Simulation summary

According to r2SCAN, hexagonal NbScN2 [P6_3/mmc] (spin polarisation off) has a B_0 of 279 GPa.

At the r2SCAN level, hexagonal Mo5Ni3N8 [P6_3/mmc] shows a B_0 of 301 GPa.

According to r2SCAN, rhombohedral WNb3C4 [R-3m] has a B_0 of 318 GPa.

According to r2SCAN, rhombohedral MoTaC2 [R-3m] has a B_0 of 341 GPa.

According to r2SCAN, rhombohedral Pt3Co13 [R3m] has a B_0 of 222 GPa.

At the r2SCAN+U level, cubic Fe4Ba3O9 [Im-3] shows a B_0 of 91 GPa.

At the r2SCAN+rVV10 level, monoclinic Y3ScO12H12 [Pm] shows a B_0 of 89 GPa.

At the r2SCAN level, tetragonal Al2IrMn [P4/mmm] shows a B_0 of 141 GPa.

At the r2SCAN+U level, monoclinic iron(II) molybdate [P2/c] shows a B_0 of 147 GPa.

At the r2SCAN+rVV10 level, tetragonal Zn4P2S [P4_32_12] shows a B_0 of 77 GPa.

At the PBEsol level, rhombohedral RuFe3ZrSc [R3m] shows a B_0 of 167 GPa.

According to r2SCAN, rhombohedral silver niobium oxide [R-3] has a B_0 of 108 GPa.

At the r2SCAN level, monoclinic Al8FeMo2 [C2/m] shows a B_0 of 140 GPa.

According to r2SCAN, trigonal Zr2GaScLiN5 [P3m1] has a B_0 of 154 GPa.

According to r2SCAN+rVV10, KCu2As [I41/amd] has a B_0 of 41 GPa.

According to r2SCAN, tetragonal Co4Ge [I4/m] has a B_0 of 176 GPa.

At the r2SCAN+rVV10 level, Cs7KTl4Mn4Br12Cl12 [C2] shows a B_0 of 25 GPa.

At the r2SCAN+U level, rhombohedral CuLiO2 [R-3m] shows a B_0 of 134 GPa.

At the r2SCAN level, tetragonal Co4FeMn5 [P4/mmm] shows a B_0 of 170 GPa.

At the r2SCAN level, CoScTe [F-43m] shows a B_0 of 121 GPa.

At the r2SCAN+rVV10 level, Cs3LaBi2Se6 [C2/m] shows a B_0 of 37 GPa.

At the r2SCAN+U level, BaCuO2 [P42/mmc] shows a B_0 of 113 GPa. As measured, BaCuO2 (Im-3m) has a bulk modulus of 114 GPa.

At the r2SCAN level, Ag2Th2N2TeSe [P4mm] shows a B_0 of 79 GPa.

According to r2SCAN, monoclinic CuBSeS [Cc] has a B_0 of 109 GPa.

According to r2SCAN+U, trigonal Co2CuO3 [P3m1] has a B_0 of 155 GPa.

At the r2SCAN+rVV10 level, zinc-blende LiI [F-43m] shows a B_0 of 17 GPa. Experiment gives LiI (rocksalt, Fm-3m) a bulk modulus of 19.2 GPa (298 K, room-temperature data).

According to r2SCAN, hexagonal Os2Si [P6_3/mmc] has a B_0 of 330 GPa.

According to r2SCAN, orthorhombic Cu8O11 [Fdd2] has a B_0 of 114 GPa.

According to r2SCAN, tetragonal ScCa4AsS4 [I4/mmm] has a B_0 of 67 GPa.

At the r2SCAN level, tetragonal Fe4MnN5 [I-4m2] shows a B_0 of 163 GPa.

According to r2SCAN+rVV10, KIn3Al4Se8 [P1] has a B_0 of 23 GPa.

At the r2SCAN+U level, cubic molybdenum trifluoride [Pm-3m] shows a B_0 of 102 GPa.